[transition-state theory on r2SCAN+rVV10 (no better than guessing on published processes)] bare TiN(100) versus amorphous SiO2 with 4.1 OH per nm², initial uptake of RuO4 after the inhibitor benzenethiol (100 Pa; a layer with a one-molecule gap in each cell wherever it stays), precursor at 10 Pa (remark: this method missed its lab check on sticking probabilities; first steps on ideal surfaces, not a film's selectivity; one patch of a glass that a learned potential made; the limits are for a further step that takes 1 s or no time; the slab has a lower form; this approach missed its lab check on selectivity; uptake on TiN(100) is rough): lower limit of log10(uptake rate on TiN(100) / uptake rate on SiO2) at 150 °C = 11.3, lower limit of log10(uptake rate on TiN(100) / uptake rate on SiO2) at 250 °C = 10.0, lower limit of log10(uptake rate on TiN(100) / uptake rate on SiO2) at 350 °C = 9.1, upper limit of log10 of the uptake rate on TiN(100) over that on SiO2 at 150 °C = 23.4, upper limit of log10 of the uptake rate on TiN(100) over that on SiO2 at 250 °C = 22.0, upper limit of log10 of the uptake rate on TiN(100) over that on SiO2 at 350 °C = 21.1